Task: estimate the HSE06 result for a C-for-Te substitution in zinc blende ZnTe (charge state -2).
Answer: separation between the carbon atom and each of its 4 nearest zinc atoms 1.98 Å and C–Zn stretching force constant for the 4 nearest Zn neighbors 8.5 eV/Å²